Calculated properties

surface step SiH2OC(CH3)(CHC(CH3)(O))* → SiHOC(CH3)(CHC(CH3)(O))* + H* on the Mo(110) surface | rev-vdW-DF2 | r(Si···H) of the scissile bond in the transition structure: 2.00 Å | magnitude of the imaginary vibrational wavenumber at the saddle point, slab kept rigid: 571 cm^-1 | net charge on the adsorbate at the saddle point (Bader partitioning): -2.10 e | ΔZPE‡ (forward): -0.10 eV
surface decomposition of SiHCH3* to SiCH3* + H* on the Si termination of TaSi2(10-12) | rev-vdW-DF2 | r(Si···H) of the scissile bond in the transition structure: 2.01 Å | magnitude of the imaginary vibrational wavenumber at the saddle point, slab kept rigid: 373 cm^-1 | net charge on the adsorbate at the saddle point (Bader partitioning): -0.35 e | ΔZPE‡ (forward): -0.06 eV
Si3H8* + F* -> SiH3SiH2SiH2* + HF* step on the Ru/Si-terminated CsCl-type RuSi(110) slab | rev-vdW-DF2 | r(Si···H) of the scissile bond in the transition structure: 2.16 Å | H-F separation at the saddle point for the nascent bond: 1.13 Å | magnitude of the imaginary vibrational wavenumber at the saddle point, slab kept rigid: 624 cm^-1 | net charge on the adsorbate at the saddle point (Bader partitioning): 0.32 e | ΔZPE‡ (forward): -0.08 eV
the reaction SiHF3* → SiF3* + H* on Si-terminated Mo3Si(110) | rev-vdW-DF2 | r(Si···H) of the scissile bond in the transition structure: 2.08 Å | magnitude of the imaginary vibrational wavenumber at the saddle point, slab kept rigid: 294 cm^-1 | net charge on the adsorbate at the saddle point (Bader partitioning): -0.62 e | ΔZPE‡ (forward): -0.05 eV